Calculated properties

rev-vdW-DF2 run on an antiparallel bilayer of CdI2-type CaBr2 sliding from AbC AcB to AbC BaC stacking, sites lettered from the bottom, anions in capitals (remark: not checked against measurements; sensitive to the choice of valence shells) finished: shear-type domain boundary energy (Frenkel-Kontorova) = 0.383 eV/nm, EDW (tensile wall, FK model) = 0.601 eV/nm, tensile domain wall width (Frenkel-Kontorova model) = 4.77 nm